Calculated properties

LaCoSi3 (space group I4mm); r2SCAN; modulus of rigidity (G) 75 GPa; elastic modulus 187 GPa
CoGa3O6 (space group P2_1/m); r2SCAN+U; modulus of rigidity (G) 87 GPa; elastic modulus 225 GPa
In2Zr8N9 (space group P-6m2); r2SCAN; modulus of rigidity (G) 86 GPa; elastic modulus 218 GPa
TiS3 (space group P2_1/m); r2SCAN+rVV10; modulus of rigidity (G) 27 GPa; elastic modulus 68 GPa
Mo16Co16Ga15 (space group I-43m); r2SCAN; modulus of rigidity (G) 74 GPa; elastic modulus 198 GPa
BaLaPd2 (space group Pmmn); r2SCAN+rVV10; modulus of rigidity (G) 14 GPa; elastic modulus 39 GPa
TiIr2Zn (space group Fm-3m); r2SCAN; modulus of rigidity (G) 119 GPa; elastic modulus 308 GPa
Co8UO4(SO4)7 (space group Cmm2); r2SCAN+U; modulus of rigidity (G) 32 GPa; elastic modulus 85 GPa
KZn2Ta2F15 (space group R-3c); r2SCAN; modulus of rigidity (G) 10 GPa; elastic modulus 26 GPa
Y6RuTe2 (space group P-62m); r2SCAN+rVV10; modulus of rigidity (G) 28 GPa; elastic modulus 74 GPa
Y2AlO4Cl (space group Pbcm); r2SCAN+rVV10; modulus of rigidity (G) 66 GPa; elastic modulus 168 GPa
Ba3WN4 (space group Pbca); r2SCAN; modulus of rigidity (G) 21 GPa; elastic modulus 56 GPa
LiCuP2N4 (space group I-4); r2SCAN; modulus of rigidity (G) 113 GPa; elastic modulus 282 GPa
CdIn2Zr2S8 (space group Imm2); r2SCAN; modulus of rigidity (G) 22 GPa; elastic modulus 58 GPa
MgCdZn2S4 (space group Pmm2); r2SCAN; modulus of rigidity (G) 25 GPa; elastic modulus 68 GPa
ScTiTaOs4Al (space group P4/mmm); r2SCAN; modulus of rigidity (G) 126 GPa; elastic modulus 324 GPa
ZnSc2Se4 (space group Fd-3m); r2SCAN; modulus of rigidity (G) 30 GPa; elastic modulus 78 GPa
Ta36AuSi17C18 (space group P-6m2); r2SCAN; modulus of rigidity (G) 116 GPa; elastic modulus 299 GPa
Cu5AuGe5BO18 (space group P1); r2SCAN+U; modulus of rigidity (G) 28 GPa; elastic modulus 74 GPa
La3Cu5 (space group Cmcm); r2SCAN; modulus of rigidity (G) 15 GPa; elastic modulus 41 GPa
Sr7PbS8 (space group P4/mmm); r2SCAN+rVV10; modulus of rigidity (G) 35 GPa; elastic modulus 86 GPa
Ni3Pd2Ag (space group P-1); r2SCAN; modulus of rigidity (G) 36 GPa; elastic modulus 100 GPa
K2MoO3S (space group C2/m); r2SCAN; modulus of rigidity (G) 8 GPa; elastic modulus 21 GPa
orthorhombic Cu3Ge; r2SCAN; modulus of rigidity (G) 52 GPa; elastic modulus 139 GPa